DFT results

## YHfZrTi [Cm]
PBE results
mean separation ⟨d⟩ between zirconium and its 12 closest neighbors: 3.233 angstrom
mean separation ⟨d⟩ between titanium and its 12 closest neighbors: 3.214 angstrom